DFT results

At the DFT-LDA level, the Mg₂NbPd₃(110) surface (space group P4/mmm) (6.2 Å thick film) (remark: doubtful: it includes the strain energy of another functional's geometry) shows a surface energy of 1.75 J m⁻². At the PET-MAD-S 1.6 (machine-learned potential) level, Y₅ScSiSe₃S₂ (space group Cm) shows a Debye temperature from elastic wave velocities of 347.8 K. According to DFT (PBEsol), VSnO₄ (space group I4₁md) has a D(E) averaged from about 0.4 eV below to about 0.4 eV above E_F of 0.345 states/eV per atom, a spin polarisation in the vicinity of the Fermi level of 96.43 %, a G_VRH of 92.75 GPa, an isotropic Young's modulus in the Voigt–Reuss–Hill (VRH) scheme of 242.9 GPa, a C11 of 425.1 GPa and a C12 of 23.67 GPa. According to hybrid DFT (HSE06), the Au₅Al(101̄0) surface (space group P6̄2m) (17.2 Å thick film) (remark: doubtful: it includes the strain energy of another functional's geometry) has a surface energy of 0.96 J m⁻².